First-principles data

With r²SCAN, we obtain for slip by 1/3[1-100] on (0001) in AlN in P63mc (in the glide set, with 2×10²⁰ free electrons per cm³) a magnitude of the slip vector of 1.794 angstrom.

Calculations on Cl replacing Si at the (113) twin boundary of C54-type TiSi₂ (areal solute density 2.79 atoms/nm², lattice parameters ordered a < b < c) with PBEsol + Landauer transport (remark: the same calculation in r2SCAN missed its lab check on pure metals' clean boundaries; may not be converged) yield a solute-induced increase in specific grain boundary resistance of 0.72 fΩ m², a resistance-area product of 2.37 fΩ m², a mean probability of electron backscattering at the interface of 58.8 % and a Landauer conductance per unit cross-sectional area of 0.2474 ×10¹⁵ S/m².

Calculations on initially bare NiSi(010), in the setting Pnma, whose b is the shortest axis, after adsorbing 28.3 H per nm² (1.13 nm² cell) with r2SCAN+rVV10 (remark: a rebuilt layer, which a real surface needn't reach; from a provisional projection; the starting surface has a lower form) yield an avg. ICOHP(Si–Ni) before modification (intact back bonds, lifted surface Si bound to 4 added H) of -2.30 eV and a ⟨ICOHP⟩ of intact Si–Ni back bonds after modification (lifted surface Si carrying 4 added H) of -1.72 eV.

With r2SCAN+rVV10, we obtain for MoO₂Cl₂ adsorbed at the fluorinated (10-10) face of wurtzite ZnO, 11.9 F per square nanometre (adsorbed as the whole molecule, 0.75 per square nanometre) (remark: partly dissociated, with a bond stretched by over 18%; the surface is metastable, as it has a lower form; at best metastable, as a reacted form is lower in r2SCAN+rVV10; a bond of the surface opens) a net Bader charge of the adsorbate of -0.20 e and a VL shift upon adsorption of -0.15 eV.